PBE0-D3(BJ)/SMD//B3LYP-D4 run on aqueous cleavage of the Si-Si bond of SiH(OH)-Si on an edge of a ten-atom cage cut from silicon and capped with H, as on a (100) face (a cluster model of silicon) by acid hydrolysis with H3O⁺, 3 additional explicit water molecules, 1 M etchant, direct pathway without adduct formation (remark: this method missed its lab check; probably too high, as the hydronium must stay beside the bond) finished: ΔG(separated reactants → reactant complex) at 25 °C = 20.9 kJ mol⁻¹, first-step activation free energy measured from the separated reactants (Si–O formation with Si–Si scission and H transfer, 25 °C) = 133.6 kJ mol⁻¹, relative free energy of the post-cleavage intermediate carrying a new group on its center (25 °C, sum of isolated reactants set to zero) = 124.6 kJ mol⁻¹, ΔG of the product complex vs. separated reactants (25 °C) = -14.2 kJ mol⁻¹
r2SCAN-D4/SMD//B3LYP-D4 run on the aqueous oxidation of the Si-Ge bond of Si(OH)2-Ge on an edge of a ten-atom cage cut from silicon and capped with H, as on a (100) face, with Si elsewhere (a cluster model of SiGe) by H2O2, 3 further explicit waters, etchant at 1 mol/L, multistep oxidation (remark: this method missed its lab check) finished: ΔG(separated reactants → reactant complex) at 25 °C = 8.5 kJ mol⁻¹, ΔG for forming the first intermediate, an adduct, from the separate reactants at 25 °C = 42.8 kJ mol⁻¹, free energy at 25 °C of the second activated complex (2 hydrogen transfers) relative to the sum of the individual reactant free energies = 51.5 kJ mol⁻¹, relative free energy at 25 °C of the adduct formed as the second intermediate, with the sum of the isolated reactants set to zero = 43.4 kJ mol⁻¹, Gibbs energy of the third transition state relative to the separated reactants (Ge-O forms, Si-Ge breaks, O-O breaks and 3 H transfers, 25 °C) = 35.8 kJ/mol, ΔG of the product complex vs. separated reactants (25 °C) = -431.8 kJ mol⁻¹